formula, symmetry, functional, volume [Å³ per atom]
orthorhombic Mn₃Pt₄Au, Pmmm, r2SCAN, 15.2